HSE06 ΔSCF on r2SCAN+rVV10 geometries predicts that an N atom (bonded to 2 C and Ta, and to Ga of the surface) of intact adsorbed Ta(NMe2)5 on amorphous InGaZnO4 with 6.9 OH groups/nm² (surface coverage 0.86 nm⁻²) (remark: not checked against measurements; one small patch, and a learned potential made the glass; the surface is metastable, as it has a lower form; at best metastable, as a reacted form is lower) has a core-level N 1s binding-energy shift (relative to N bonded to 2 C and Ta in gaseous Ta(NMe2)5, 1.45, 1.45 and 2.04 Å from its heavy neighbours) of 0.21 eV.

PBEsol ΔSCF on r2SCAN+rVV10 geometries gives an N atom (in C6H19HfInN3O2; bonded to 2 C and Hf; one of 2 alike) of the adsorbed product of the step In-O-H* + Hf(NMe2)4 → In-O-Hf(NMe2)3* + HNMe2 (earlier: InMe3 binds at O-H and loses Me as CH4, then H2O replaces the grafted group's Me with OH, releasing CH4 (twice)) on α-cristobalite SiO2(101) with 4.9 single silanols per nm² (coverage 0.61 per nm²) (remark: its lab check passed, but had no case like this; the product may have lower forms) a N 1s binding energy (referenced to the vacuum level of the adsorbate-free surface, calibrated to one measured line) of 403.84 eV.